silicon carbide (F$\bar{4}$3m), He_i at the 90° C-core Shockley partial, Burgers vector 1/6⟨112⟩, line along ⟨110⟩, glide plane (111), core structure: glide set, with the double-period reconstruction, one defect per 12.3 Å of line; DFT-r2SCAN; shortest interatomic distance from He in the bulk crystal (charge state 0) 1.94 angstrom; q_Löwdin(He), bulk, defect charge 0 0.14 e; V$_{rel}$ in bulk (charge state 0) 3.9 Å^3